Computed values

According to rev-vdW-DF2, the reaction CH2C(O)CHNCH2O* → CH2C(O)CHNCHO* + H* on Cu(111) has a d(C–H) at the transition state for the bond being cleaved of 1.57 Å, a modulus of the imaginary harmonic frequency of the transition structure on a rigid slab of 956 cm-1, a transition-state net Bader charge of the adsorbate of -1.29 e and a zero-point energy correction to the forward activation energy of -0.21 eV.
At the rev-vdW-DF2 level, the elementary step CHCCHCHCCH* + * → CHCCHCHCC* + H* on Ru(10-11) shows a d(C–H) at the transition state for the bond being cleaved of 1.54 Å, a modulus of the imaginary harmonic frequency of the transition structure on a rigid slab of 874 cm-1, a transition-state net Bader charge of the adsorbate of -1.33 e and a zero-point energy correction to the forward activation energy of -0.14 eV.
At the rev-vdW-DF2 level, the reaction CH3CH* → CH3C* + H* on Sc/Si-terminated ScSi(010) (axes c < a < b) shows a d(C–H) at the transition state for the bond being cleaved of 1.60 Å, a modulus of the imaginary harmonic frequency of the transition structure on a rigid slab of 1040 cm-1, a transition-state net Bader charge of the adsorbate of -1.85 e and a zero-point energy correction to the forward activation energy of -0.13 eV.
At the rev-vdW-DF2 level, the reaction Ir(MeCp)(chd)* → Ir(cyclo[CH2CHCHCHCHCH])(MeCp)* + H* on Ir(111) precovered with 7.4 O per nm² (1.61 nm² cell, chd: 1,3-cyclohexadiene) shows a d(C–H) at the transition state for the bond being cleaved of 1.52 Å, a modulus of the imaginary harmonic frequency of the transition structure on a rigid slab of 477 cm-1, a transition-state net Bader charge of the adsorbate of 0.67 e and a zero-point energy correction to the forward activation energy of -0.10 eV.
At the rev-vdW-DF2 level, the splitting of adsorbed CH3NH into adsorbed CH2NH and one hydrogen adatom on the silicon-terminated (210) face of TiSi (axis lengths b < c < a) shows a d(C–H) at the transition state for the bond being cleaved of 1.69 Å, a modulus of the imaginary harmonic frequency of the transition structure on a rigid slab of 865 cm-1, a transition-state net Bader charge of the adsorbate of -1.14 e and a zero-point energy correction to the forward activation energy of -0.19 eV.
At the rev-vdW-DF2 level, the reaction CCHCH2CCCH2CHC* + O* → CCHCH2CCCHCHC* + OH* on Rh(211) shows a d(C–H) at the transition state for the bond being cleaved of 1.36 Å, a TS H···O distance (bond formation) of 1.27 Å, a modulus of the imaginary harmonic frequency of the transition structure on a rigid slab of 1371 cm-1, a transition-state net Bader charge of the adsorbate of -1.52 e and a zero-point energy correction to the forward activation energy of -0.12 eV.
At the rev-vdW-DF2 level, the reaction iPr-amd* → CH3CH(CH3)NC(CH2)NCH(CH3)CH3* + H* on Si-terminated CoSi2(111) (iPr-amd: N,N'-diisopropylacetamidinate) shows a d(C–H) at the transition state for the bond being cleaved of 1.53 Å, a modulus of the imaginary harmonic frequency of the transition structure on a rigid slab of 1038 cm-1, a transition-state net Bader charge of the adsorbate of -1.16 e and a zero-point energy correction to the forward activation energy of -0.20 eV.
At the rev-vdW-DF2 level, CH3NH(ads) → CH2NH(ads) + H(ads) on Al-terminated γ-TiAl(110) shows a d(C–H) at the transition state for the bond being cleaved of 1.60 Å, a modulus of the imaginary harmonic frequency of the transition structure on a rigid slab of 1057 cm-1, a transition-state net Bader charge of the adsorbate of -1.32 e and a zero-point energy correction to the forward activation energy of -0.20 eV.